{"formula": "Th₅Ge₃(101̄1) slab", "sg": "P6₃/mcm", "xc": "r2SCAN+rVV10", "work function [eV]": 3.22}
{"formula": "Hf15WO32", "sg": "P1", "xc": "HSE06", "theoretical band gap [eV]": 2.98}
{"formula": "Cs3BiSe3", "sg": "P213", "case": "(210) surface", "xc": "r2SCAN", "surface energy [J/m2]": 0.20}
{"formula": "AgKO", "sg": "I4/mmm", "xc": "an optimally tuned hybrid (PBE-based)", "tuned share of exact exchange at short range [%]": 21.0, "spread of the Wannier function that it's tuned on [Å²]": 1.17}
{"formula": "Al2CS", "sg": "R-3m", "xc": "DD-r2SCANH", "excess of the least direct gap over the band gap by DD-r2SCANH [eV]": 0.68}
{"formula": "Ga₁₆CuBi₈S₃₁", "sg": "P1", "xc": "r2SCAN", "volume [Å³/atom]": 24.9}
{"formula": "Cu₄NaSb₂", "sg": "R3̄m", "xc": "r2SCAN", "volume [Å³/atom]": 18.8}
{"formula": "Fe7Sc(PO4)8", "sg": "P1", "xc": "r2SCAN+U", "formation energy [eV/atom]": -2.28}